O2* → 2 O* on CO-precovered Ru(0001) (9.8 CO/nm²), 1.02 nm² cell / harmonic transition-state theory on r2SCAN+rVV10//rev-vdW-DF2 (remark: the same calculation in rev-vdW-DF2 missed its lab check on clean surfaces' barriers; any barrier to entering the layer is left out) / log10 of the reactive sticking coefficient at 300 °C, neglecting site blocking by the layer 0.0
reaction MoCp(CO)2(NO)* → Mo(CO)2(NO)* + (Cp)* on Mo(110) precovered with 9.1 CO per nm², 1.75 nm² cell / harmonic transition-state theory on optB88-vdW//rev-vdW-DF2 (remark: the same calculation in rev-vdW-DF2 missed its lab check on clean surfaces' barriers; a lower path may have been missed; any barrier to entering the layer is left out; only an estimate, as no saddle converged; may be too fast, as any rise to the separated fragments isn't counted) / log10 of the reactive sticking coefficient at 300 °C, neglecting site blocking by the layer -0.7
elementary step Ir(CH2CHCH2)(CO)3* → Ir(CH2CCH2)(CO)3* + H* on H-covered Ir(211) with 5.5 preadsorbed H atoms per nm², 1.82 nm² cell / harmonic transition-state theory on rev-vdW-DF2 (remark: this method missed its lab check on clean surfaces' barriers; may be too fast, as any rise to the separated fragments isn't counted) / log10 of the reactive sticking coefficient at 300 °C, neglecting site blocking by the layer 0.0
reaction Rh(MeCp)(chd)* → Rh(cyclo[CH2CHCHCHCHCH])(MeCp)* + H* on Rh(111) precovered with 10.2 H per nm², 1.57 nm² cell, chd: 1,3-cyclohexadiene / harmonic transition-state theory on rev-vdW-DF2 (remark: this method missed its lab check on clean surfaces' barriers; any barrier to entering the layer is left out; may be too fast, as any rise to the separated fragments isn't counted) / log10 of the reactive sticking coefficient at 300 °C, neglecting site blocking by the layer -0.1